LAK on r2SCAN geometries run on a-InGaZnO4 obtained at a quenching rate of 3 K ps⁻¹, O atom (bonded to 1 In, 1 Ga and 2 Zn; 2.88 Å from the defect) at interstitial H (charge -1; as H on metal; nearest metals In at 1.7 Å, Zn at 2.5 Å, Ga at 2.7 Å, Ga at 2.7 Å and Ga at 3.6 Å) (remark: such values missed their lab check; a learned potential made the glass; usually not the lowest form at this charge; includes a lasting rearrangement of the glass) finished: quadrupole coupling C_Q of ¹⁷O = 2.71 MHz